{"compound": "substrate-free film of 7 cation layers cut parallel to (0001) from a wurtzite-type AlN crystal (P63mc)", "system": "2×2 cell, with 3 × (OH⁻ added on the positive face and H⁺ added on the negative face), doped with 1 La for Al per 33 Å² cell, dopants in the outermost cation layer at the polarization's negative face", "method": "r2SCAN+rVV10", "remark": "not checked against measurements; includes a lasting rearrangement of the host", "mean change on doping in the bond vectors of cation layer 7 (counted from the polarization's positive face) [Å]": 0.52}